Calculated properties

GGA-PBEsol gives the (100) face of tetragonal AgScTe2 in P-42_1m (13.4 Å film) a surface energy of 0.53 J/m².
HSE06 predicts that the (100) surface of TiVAs in P4/nmm (8.9 Å film) (remark: doubtful: it includes the strain energy of another functional's geometry) has a surface energy of 2.18 J/m².